First-principles data

According to rVV10, InPd2Mn (space group Fm-3m, No. 225) has a magnetic moment of 1.05 μB/atom.

At the DFT (LDA) level, PtRh2Cu (space group I4/mmm, No. 139) shows a mean Fermi velocity of 2.759 10⁵ m/s.